Simulation summary

LaRbGe2O6 in P4/mmm, #123, on the lattice of RbLaSn2O6 / GGA-PBEsol / electronic DOS in a window of about ±0.2 eV centered on the Fermi energy 0.092 states/eV per atom
Ti3Mo3Ga4 in Amm2 / PET-MAD-S 1.6 (machine-learned potential) / V/N 15 Å³ per atom
Bi2CdTe4, two-dimensional (2D) nanosheet / HSE / theoretical bandgap 1.3 eV
Ti3SiSe8 in C2/m / GFN1-xTB (tight binding) / V/N 19 Å³ per atom